* cubic titanium trialuminide, biaxial ε∥ = -0.5%, (001) plane: HSE06 hybrid DFT lowest Γ-point phonon frequency excluding acoustic modes (imaginary reported as negative) 268.1 cm-1
* ScAl₂Si (space group I4̄m2): PBEsol+SOC E_f -0.45 eV/atom
* Ba3GeO5 (space group P-43m): HSE12 calculated minimum direct band gap 4.300 eV, Hill-averaged shear modulus GH 26.29 GPa, E_Hill 70.90 GPa, elastic stiffness coefficient c11 102.5 GPa, elastic stiffness coefficient c12 65.66 GPa, elastic stiffness coefficient c44 33.36 GPa
* La₂BiSb (space group P4/mmm): PET-OMat-S (machine-learned potential) elastic stiffness coefficient c44 14.06 GPa, Hill-averaged Poisson ratio 0.283, polycrystalline longitudinal sound velocity 3.378 km s⁻¹, vt (polycrystal) 1.858 km s⁻¹, θD^el 186.6 K
* SiGe (space group P6₃mc), biaxial ε∥ = -0.5%, (101̄0) plane: DFT-LDA calculated minimum direct band gap 0.769 eV
* Ba₂PdAuP₂ (space group P6̄m2), under an applied pressure of 4 GPa: DFT (PBEsol) calculated bandgap 0.00 eV
* ScBiSb₂Se₂Te₄ (space group Pm): r²SCAN+D3(BJ) calculated bandgap 0.85 eV
* strontium monoaluminate (SrAl₂O₄) (space group Pnma): DFT (PBEsol) orientationally averaged effective hole mass (harmonic average) 1.160 m_e, Hill-averaged shear modulus GH 109.1 GPa, E_Hill 272.2 GPa, Hill-averaged Poisson ratio 0.247, polycrystalline longitudinal sound velocity 8.211 km s⁻¹
* Ag3NbSe2Te2 (space group Cmm2): SOGGA orientationally averaged effective hole mass (harmonic average) 0.492 m_e
* CsAgSn₂O₃ (space group C2): r²SCANh calculated minimum direct band gap 1.985 eV
* Sn₃Si₃GeC₃ (space group Cm): r2SCAN meta-GGA volumetric mass density 5.370 g cm⁻³, ⟨dNN⟩ 2.088 Å, unit-cell parameter a 20.14 Å, lattice parameter b 3.404 Å, unit-cell edge length c 5.112 Å, β (conventional cell) 104.3 degrees
* TaRh₂Ga (space group I4/mmm): DFT (PBEsol) bulk elastic modulus 246 GPa